Simulation summary

Task: estimate the HSE06 hybrid DFT result for the Ga_Ge-S_Ge complex in germanium-I (total magnetic moment 0 μB for q = +1 and 1 μB for q = 0) (remark: depends on the cell's size; such values missed their lab check).
Answer: E(q = +1, Req of q = 0) − E(q = +1, Req of q = +1) 0.04 eV, Huang–Rhys S of the final charge state +1 after a vertical transition at the geometry of charge state 0 2.8, effective vibrational quantum ħΩ at charge +1 along the generalized coordinate Q between charge states +1 and 0 13 meV, E(q = 0, Req of q = +1) − E(q = 0, Req of q = 0) 0.03 eV, Huang–Rhys S of the final charge state 0 after a vertical transition at the geometry of charge state +1 2.5 and effective vibrational quantum ħΩ at charge 0 along the generalized coordinate Q between charge states +1 and 0 12 meV

Q: What does r2SCAN on HSE06 geometries give for the F_O-Hᵢ complex in polar orthorhombic hafnium oxide (Pca2₁) (charge -1, spin 1/2, on the O site with 3 Hf at a mean 2.10 Å, about C1 symmetry, nucleus: F with 1 H at 2.09 Å and 4 Hf at 2.09 to 2.67 Å, part of the defect, 2.54 Å from the atom with the most spin) (remark: this charge is never the stable one; the electron may be partly the host's own; in a test radical the isotropic part was over 25% off the all-electron value)?
A: The isotropic ¹⁹F hyperfine coupling constant is 73.5 MHz and the ¹⁹F dipolar hyperfine coupling T (A∥ = A_iso + 2T) is 23.4 MHz.

Task: estimate the r2SCAN meta-GGA result for an O atom (neighbours Zn at 1.88 Å (which has 4 O), Zn at 1.93 Å (4 O), Zn at 2.11 Å (4 O), In at 2.13 Å (3 O); 2.5 Å from the defect) at an O vacancy (charge 0; the missing O was bonded to 2 In and 2 Zn; nearest metals In at 1.9 Å, In at 1.9 Å, Zn at 2.2 Å, Zn at 2.3 Å and Ga at 3.4 Å) in amorphous InGaZnO₄ generated with a cooling rate of 3 K/ps (remark: such values missed their lab check; a learned potential made the glass; the sign means little, as η is near 1).
Answer: C_Q(¹⁷O) 3.45 MHz and quadrupolar asymmetry parameter ηQ 0.94

Task: estimate the r2SCAN+rVV10 result for octafluorocyclobutane adsorbed on fluorinated bixbyite Y2O3(111), with 3.1 bridging F per nm² (coverage 0.52 per nm², intact) (remark: not checked against measurements).
Answer: energy of adsorption, negative when adsorption is favorable -0.65 eV

Q: What does HISS give for the O_N-V_Ga complex in wurtzite gallium nitride (P6₃mc) (total magnetic moment 2 μB for q = 0 and 1 μB for q = -1) (remark: the spin is unsure; this method missed its lab check)?
A: The charge-state transition level (0/−) referenced to the VBM is 1.87 eV and the charge-state transition level (0/−) under the CBM is 2.18 eV.

Task: estimate the optB88-vdW on rev-vdW-DF2 geometries result for an ordered monolayer of the amine C12H27N (R-NH2 → RNH2*, R = dodecyl) on pristine (100) face of MgO (packing density 4.55 molecules/nm², 2 per supercell) (remark: this kind of calculation missed its lab check; such changes were mostly too negative).
Answer: vacuum level shift ΔE_vac on coating, excluding band bending -1.51 eV

Task: estimate the transition-state theory with Eckart tunneling on PBE0-D3(BJ)//ωB97X-D3(BJ) result for Zr(N(CH₃)₂)4(g) + CH₃(g) → Zr(CH₃NCH₂)(N(CH₃)₂)3(g) + CH₄(g) (remark: not checked against measurements).
Answer: log10(k∞/cm³ molecule⁻¹ s⁻¹) at 100 °C -14.6, log10(k∞/cm³ molecule⁻¹ s⁻¹) at 200 °C -14.3, log10(k∞/cm³ molecule⁻¹ s⁻¹) at 300 °C -14.0 and log10(k∞/cm³ molecule⁻¹ s⁻¹) at 400 °C -13.7

Q: What does r2SCAN meta-GGA give for oxygen trapped by the carbon vacancy in Ti₃SiC₂ (titanium silicon carbide) (P6₃/mmc) (O at a site neighboring 6 Ti) (remark: rough, from a coarse k-mesh)?
A: The relaxation volume is -2.4 Å3.

Task: estimate the binary-encounter-Bethe (BEB) theory on G0W0 levels//ωB97X-D3(BJ) result for gaseous HfF(NMe2) (name: (dimethylamido)fluorohafnium) (remark: not checked against measurements).
Answer: peak electron-impact TICS 15.1 Å² and electron energy at which the ionization cross section peaks 70 eV

Task: estimate the r2SCAN + T-matrix and Boltzmann transport result for the point defect Nᵢ in 3C-silicon carbide (defect charge +1, spin moment 2 μB, concentration 1·10²⁰ cm⁻³, neglecting scattering by free electrons and holes) (remark: this method missed its lab check on dopants that give free carriers; the defect's scattering is probably a little low; leaves out scattering by the defect's spin or reorientation; may not be converged in the phonon mesh).
Answer: LTC at room temperature with the defect modelled as massless and altering only the interatomic force constants 299 W/(m·K)

Q: What does HSE06 hybrid DFT give for the point defect Ir_Al in α-alumina (R3̄c) (charge -1, spin 1/2, about C1 symmetry, nucleus: Ir with 6 O at 2.04 to 2.27 Å, part of the defect and with the most spin) (remark: transition-metal guests' couplings missed their lab check; much of the isotropic part may be the PAW potential's error; the PAW potential made test molecules' isotropic parts too large; the orbital term is left out, and may be large; the isotropic part lacks core polarization; in a test radical the isotropic part was over 25% off the all-electron value)?
A: The ¹⁹³Ir isotropic hyperfine parameter a is -12.3 MHz.

Q: What does r2SCAN+rVV10//rev-vdW-DF2 give for the elementary step HCN* → CN* + H* over Al/Ir-terminated IrAl(110) with 15.6 Al adatoms per nm² (periodic surface cell of 1.02 square nanometres) (remark: not checked against measurements; the surface itself rearranges)?
A: The surface reaction energy ΔE, each adsorbate in its own cell is 1.15 eV.

Q: What does harmonic transition-state theory on r2SCAN+rVV10//rev-vdW-DF2 give for SiCl₃* → SiCl₂* + Cl* on Si/Ti-terminated Ti₅Si₃(0001) (remark: the same calculation in rev-vdW-DF2 missed its lab check on barriers; run without spin, with rev-vdW-DF2's change with spin added; the program warned about an electronic state; the barrier may be too low, as DFT didn't follow the whole path)?
A: The log10 of the forward rate coefficient in s⁻¹ at 200 °C is 4.5, the log10 of the forward rate coefficient in s⁻¹ at 300 °C is 6.0, the log10 of the forward rate coefficient in s⁻¹ at 400 °C is 7.0 and the log10(k_rev/s⁻¹) at 300 °C, per site at unit coverages is -6.7.

Q: What does rev-vdW-DF2 give for the reaction Al(CH3)2(Cp)* → Al(CH3)2* + (Cp)* on Al-terminated D023-ZrAl3(110) (remark: this method puts whole depositions too far uphill)?
A: The surface reaction energy ΔE, each adsorbate in its own cell is -0.19 eV.

Q: What does optB86b-vdW on r2SCAN geometries give for Na diffusion via vacancies in Ti₂CN (I4₁/amd) (atomically ordered alloy, impurity substituting for titanium and paired with a vacant titanium site) (remark: not checked against measurements)?
A: The binding energy of the solute–vacancy pair (positive values mean binding) is -0.08 eV.

Task: estimate the rev-vdW-DF2 result for MoO2Br2 adsorbed on Mo(321) precovered with 16.2 B per nm² (1.11 nm² cell) (remark: it may split as it lands; the search may have missed a lower arrangement of the layer).
Answer: shortest Mo-B distance (adsorbate Mo, surface B) 2.26 angstrom, nearest-neighbour distance from adsorbate Mo to surface Mo 2.84 angstrom, shortest Br-Mo distance (adsorbate Br, surface Mo) 2.52 angstrom, shortest O-B distance (adsorbate O, surface B) 1.38 angstrom, shortest O-Mo distance (adsorbate O, surface Mo) 2.07 angstrom and r_max(Mo–Br), adsorbate-internal bonds 2.63 angstrom